DFT results

r²SCAN gives the (1 0 1) face of SmCoGa5 (No. 123) (terminated by Sm over Ga) a work function Φ of 2.73 eV. r²SCAN gives the (0001) face of HfTiAs2 (No. 186) (terminated by half a plane of Ti over As) a work function Φ of 2.74 eV. r²SCAN predicts that the (10-14) surface of BaPt3 (R-3m) (ending in Pt over BaPt) has a work function Φ of 3.90 eV. r²SCAN predicts that the (0001) face of SrPd5 (No. 191) (terminated by 3 Pd over SrPd2) has a work function Φ of 5.04 eV. r²SCAN gives the (0001) surface of Ca3GeN3 (R-3) (ending in 3 Ca over GeN3) a work function Φ of 2.11 eV. r²SCAN predicts that the (1 0 0) face of ScFe4Si2 (No. 58) (terminated by Sc over Fe) has a work function Φ of 3.27 eV. r²SCAN gives the (1 0 1) face of yttrium palladium borocarbide (No. 139) (terminated by Y over Pd) a work function Φ of 2.75 eV. r²SCAN predicts that the (10-10) surface of UPdSn (P63/mmc) (ending in PdSn over 2 U) has a work function Φ of 4.62 eV. r²SCAN gives the (01-12) face of Ni3(O2)4 (No. 148) (terminated by half a plane of NiO2 over O) a work function Φ of 6.22 eV. r²SCAN predicts that the (1 0 2) face of NbWMo2B4 (No. 38) (terminated by Mo over 2 B and W) has a work function Φ of 4.63 eV. r²SCAN predicts that the (0 1 1) face of Ba2YCu2CoO7 (No. 47) (terminated by half a plane of Ba over O) has a work function Φ of 3.58 eV. r²SCAN predicts that the (10-11) face of Ta3GaC2 (No. 194) (terminated by Ta over C, Ga (out of GaC), Ta, Ta, Ta, C (out of GaC) and C) has a work function Φ of 3.72 eV. r²SCAN gives the (0 0 1) face of CuRh(SO4)2 (No. 12) (terminated by half a plane of Cu over O) a work function Φ of 5.45 eV. r²SCAN gives the (110) surface of SrPd3O4 (Pm-3n) (ending in SrO2 over Pd) a work function Φ of 3.56 eV. r²SCAN predicts that the (0001) face of V2CP MAX phase (terminated by half a plane of P over V) has a work function Φ of 5.59 eV. r²SCAN gives the (112) surface of LaMg2AuGa (I4mm) (ending in Au over LaMg2) a work function Φ of 3.54 eV. r²SCAN predicts that the (1 1 0) face of Sc2Cr4Al3C3 (No. 15) (terminated by Sc over Al) has a work function Φ of 3.62 eV. r²SCAN predicts that the (1 0 1) face of Pt5ZnAs (No. 123) (terminated by half a plane of Pt over Pt and Pt) has a work function Φ of 4.99 eV. r²SCAN gives the (0 0 1) face of Rh7Bi4S4 (No. 12) (terminated by half a plane of Rh over Rh and 2 S) a work function Φ of 4.58 eV. r²SCAN predicts that the (100) surface of MoSb2S (C2/m) (ending in half a plane of Sb over Sb, S and Sb) has a work function Φ of 4.57 eV. r²SCAN predicts that the (1 0 0) face of Cr4Al13Si4 (No. 216) (terminated by Al over 2 Si) has a work function Φ of 4.40 eV. r²SCAN predicts that the (101) surface of Fe6SnSi (P4/mmm) (ending in Fe over 2 Fe) has a work function Φ of 3.87 eV. r²SCAN gives the (1 1 1) face of B1 lutetium monoselenide (terminated by Se over Lu) a work function Φ of 4.79 eV. r²SCAN gives the (0 0 1) face of DyCoIn5 (No. 123) (terminated by DyIn over 2 In) a work function Φ of 3.57 eV.